Calculated properties

With r²SCAN+rVV10, we obtain for Co(CO)3(NO) adsorbed on a full inhibitor layer of (dimethylamino)trimethylsilane (bound by SiMe3(NMe2) + H* → SiC3H9* + C2H7N; 2.8 per nm²) on amorphous SiO2 with 4.1 OH per nm² (1.45 nm² cell) (remark: one patch of a glass that a learned potential made; the slab has a lower form) a shortest adsorbate–surface O–Si distance (O of the adsorbate, Si of the surface) of 3.44 Å, a precursor Co height relative to the top of the undisturbed layer (highest heavy atom) of 0.5 Å and a Bader net charge of the adsorbate of -0.02 e.